Task: estimate the PET-OMat-S (machine-learned potential) result for the AsGa(110) surface (10.0 Å film).
Answer: γ_surf 0.55 J/m^2
In experiments on it, the surface energy is 0.76 J/m² ((110) face, fracture surface energy).

Task: estimate the r²SCAN+rVV10 result for the (100) surface of tetragonal Fe2As (P4/nmm) (7.3 Å film) (remark: doubtful: it includes the strain energy of another functional's geometry).
Answer: γ_surf 1.40 J/m^2

Q: What does DFT (PBE) give for the Pt(001) surface (9.9 Å film)?
A: The γ_surf is 1.84 J/m^2.
In experiments on Pt (Fm-3m), the mean surface energy is 2.28 J/m² (polycrystal).

Q: What does DFT (PBEsol) give for the Fe(001) surface (Fm-3m, no. 225) (13.6 Å film) (remark: doubtful)?
A: The γ_surf is 2.87 J/m^2.
Experiment gives Fe (δ, Im-3m) a mean surface energy of 2.22 J/m² (high temperature, near melting point).

Task: estimate the DFT (PBE) result for the IrO4Ti(100) surface (Cmmm, no. 65) (6.4 Å film) (remark: doubtful: it includes the strain energy of another functional's geometry).
Answer: γ_surf 1.06 J/m^2

Q: What does SevenNet-0 (machine-learned potential) give for the CHf4N(100) surface (Cmmm, no. 65) (11.4 Å film)?
A: The γ_surf is 1.90 J/m^2.

Q: What does PET-MAD-S 1.6 (machine-learned potential) give for the InP(110) surface (12.5 Å film)?
A: The γ_surf is 0.72 J/m^2.
When it is measured, the surface energy is 0.86 J/m² ((110) face, fracture surface energy).

Q: What does DFT (PBE) give for the N3Ti2Zr(110) surface (I4/mmm, no. 139) (6.6 Å film)?
A: The γ_surf is 1.19 J/m^2.

Q: What does DFT (PBEsol) give for the (0001) surface of Ti3Pb (P63/mmc) (4.7 Å film)?
A: The γ_surf is 1.50 J/m^2.

Task: estimate the PET-OMat-S (machine-learned potential) result for the (100) surface plane of stishovite (O2Si) (P4_2/mnm, no. 136) (4.2 Å film).
Answer: γ_surf 0.94 J/m^2
Measurements on O2Si (amorphous) find a mean surface energy of 0.259 J/m² (296 K, heat of solution).

Task: estimate the DFT-LDA result for the GeNiTi(100) surface (Pnma, no. 62) (6.1 Å film).
Answer: γ_surf 2.62 J/m^2

Q: What does DFT-LDA give for the FeSi-type CrSi(001) surface (4.5 Å film) (remark: doubtful)?
A: The γ_surf is 2.15 J/m^2.

Task: estimate the DFT (PBE) result for the N3Nb5V(010) surface (Cm, no. 8) (18.2 Å film).
Answer: γ_surf 2.68 J/m^2

Task: estimate the PET-MAD-S 1.6 (machine-learned potential) result for the GeSi3Ti2(100) surface (C2, no. 5) (8.5 Å film).
Answer: γ_surf 1.76 J/m^2

Task: estimate the DFT (PBE) result for the ferroelectric LiNbO3(11-20) surface (5.1 Å film) (remark: doubtful: it includes the strain energy of another functional's geometry).
Answer: γ_surf 0.86 J/m^2

Q: What does PET-MAD-S 1.6 (machine-learned potential) give for the (010) surface of WMo3 (Immm) (4.4 Å film)?
A: The γ_surf is 3.00 J/m^2.